[r²SCAN] Mg8TiHg7 (space group Pmm2): largest atomic magnetic moment = 1.07 μB, spontaneous magnetization = 0.00 T, spin polarization ratio at the Fermi energy (absolute value) = 0.00 %, energy gain of the FM state over the most stable alternative spin configuration = -31 meV per magnetic atom
[GGA-PBEsol] Ba3BeO3(O2) (space group P2_1, No. 4): computed bandgap = 2.46 eV